formula & symmetry & case & theory & remark & result \\
\hline
wurtzite Zn0.67Mg0.33O with Ge on 4.17% of the cation sites and compensating vacancies on 4.17% of the cation sites & - & stress-free, one quasi-random Zn28Mg16Ge2O48 cell & DFT (LDA) & the same calculation in r2SCAN+rVV10 missed its lab check & ε$_{xx}$^∞ (x ⊥ c) 3.93; electronic contribution-only relative permittivity ε$_{∞}$,33, 3 ∥ c 4.00 \\
zinc- and antimony-doped TiO$_{2}$ anatase (4 Zn and 8 Sb in place of titanium in 12 formula units) & - & Cm symmetry, lowest in energy of the configurations tested, zero-stress cell, axes as in ideal anatase (a ≤ b), single domain at constant strain and 0 K & DFT (LDA) & the same calculation in r2SCAN+rVV10 missed its lab check; the gap is narrow, which makes responses unsure & orientationally averaged static dielectric constant 10.9; static dielectric constant along a 11.4; static permittivity ε$_{b}$ 11.5; static permittivity ε$_{c}$ 9.66 \\
substitutionally Si-doped MgZnO$_{2}$ (Pmc21, 12.5% of Mg sites, 2.6×10²¹ cm⁻³) & - & non-SOC calculation, ordered alloy host at its undoped r2SCAN lattice constants, periodic neutral impurity array & DFT (r2SCAN) & the same calculation in HSE06 missed its lab check; the Fermi level is uncertain & ε$_{F}$ − ε$_{v}$ 4.564 eV; absorption-edge blueshift 1.934 eV \\
hafnium zirconate (HfZrO$_{4}$) & Pc & N–Si defect pair (N$_{\mathrm{O}}$–Si$_{\mathrm{Hf}}$), polar orthorhombic phase, Hf and Zr in alternate (001) planes, charge +2, spin 1/2, on the O site with 2 Hf and 2 Zr at a mean 2.19 Å, about C1 symmetry, nucleus: Hf with 7 O at 2.09 to 2.24 Å, 3.5 Å from the atom with the most spin & PBEsol on HSE06 geometries & the isotropic part lacks core polarization & isotropic component of the ¹⁷⁷Hf hyperfine tensor -4.44 MHz; dipolar ¹⁷⁷Hf hyperfine coupling constant T (A∥ = a$_{iso}$ + 2T) -0.30 MHz \\
corundum (aluminium oxide) & - & La at the Al position, total magnetization (μB): 1 for q = +1, 0 for q = 0 & HISS & the carrier changes its orbital on the way; such barriers missed their lab check, and real ones can be far lower & Marcus activation energy for hole capture by the defect in charge state 0 0.02 eV \\
bare (111) face of Cu$_{2}$O & - & Si atom (in C6H16NSi; bonded to 2 H and N, and to O and Cu of the surface) of reacted SiH3(NiPr2) (split into C6H16NSi (on Cu and O) and H (on Cu)), at a coverage of 0.81/nm² & r²SCAN+rVV10 & another termination may be more stable; the surface is metastable, as it has a lower form; includes a rearrangement of the slab; other products may be lower & shortest Si-H bond distance 1.48 Å; max. Si-H bond distance 1.52 Å; r(Si-N) 1.80 Å; d(Si–O_surf) 1.62 Å; d(Si–Cu_surf) 2.80 Å; height relative to the topmost heavy atom of the surface before adsorption 1.4 Å \\
slab model of the orthorhombic Pca21 HfO$_{2}$ (101) surface (free-standing, 8 cation layers) & - & polar axis: c, adsorbate: O as peroxide, atoms added per face per cell: 3, cell area: 36 Å² & PBEsol on r²SCAN+rVV10 geometries & not checked against measurements & vacuum level step across the film (positive-polarization side minus negative-polarization side) -2.02 eV \\
clean (110) surface of copper & - & one impact of a neutral 25 eV Ar atom, normal incidence, impact line 1.25 Å from a top Cu atom and 1.01 Å from another Cu atom 1.1 Å below the top, slab at 0 K & r²SCAN molecular dynamics & one trajectory, not a mean & end-of-run kinetic energy of the non-escaping atoms at t = 205 fs 6.96 eV; end-of-run PE gain (after 205 fs) 9.04 eV; dissipated energy E$_{diss}$ from damping that mimics the surrounding solid (end of run, 205 fs) 6.01 eV \\
transition state for diffusion of C into the Si-terminated C49-TiSi2(021) surface & - & axes a < c < b, 1.2 C atoms/nm², between its most stable site on the surface and that up to 2.37 Å deep & rev-vdW-DF2 & the real surface would probably be partly covered by its own adatoms & C height above the topmost atoms of the clean surface -0.01 Å; shortest d(C–Si) 1.89 Å; shortest d(C–Ti) 2.02 Å; QTAIM charge of C -1.48 e \\
pristine bixbyite-type In$_{2}$O$_{3}$(111) & - & surface In atom (bonded to 5 O, and to N of the adsorbate; 0.9 Å below the adsorbate-free surface's top heavy atom; one of 2 alike) beside intact adsorbed Hf(NEtMe)4, at a coverage of 0.56/nm² & r²SCAN ΔSCF on r²SCAN+rVV10 geometries & its lab check passed, but had no case like this; its calibration, in a metal, may not carry over & binding energy E$_{b}$ of the indium 3d5/2 level with respect to the vacuum level of the surface without adsorbates (calibrated to one measured line) 449.46 eV \\
amorphous indium gallium oxide with an atomic In:Ga ratio of 2:1 & - & O atom (bonded to 2 In and 1 Ga; 2.81 Å from the defect) at an O vacancy holding two H (charge 0; as two H on metals; the missing O was bonded to 2 In and 2 Ga; nearest metals In at 1.9 Å, Ga at 2.1 Å, In at 2.1 Å, Ga at 2.9 Å and Ga at 3.4 Å) & DFT (r2SCAN) & not checked against measurements; a learned potential made the glass; includes a lasting rearrangement of the glass; with the core hole its sign may differ & initial-state chemical shift of the O 1s binding energy from its mean in the defect-free film -0.24 eV; initial-state O 1s core-level shift (CLS) from the same atom's binding energy in the pristine structure -0.04 eV \\
the reaction Rh(hfac)(CO)2* → Rh(hfac)(CO)* + CO* on Rh(211) precovered with 5.6 O per nm² & - & 1.78 nm² cell, hfac: hexafluoroacetylacetonate & harmonic transition-state theory on r²SCAN+rVV10//rev-vdW-DF2 & the same calculation in rev-vdW-DF2 missed its lab check on clean surfaces' barriers; the slab's lower magnetic state isn't used; may be too fast, as any rise to the separated fragments isn't counted & log₁₀ of the forward rate constant k$_{f}$ (s⁻¹) at 200 °C 11.0; log₁₀ of the forward rate constant k$_{f}$ (s⁻¹) at 300 °C 11.3; log₁₀ of the forward rate constant k$_{f}$ (s⁻¹) at 400 °C 11.6; log10 of the probability of reaction per impinging gas molecule at 300 °C, provided the layer does not block it 0.0 \\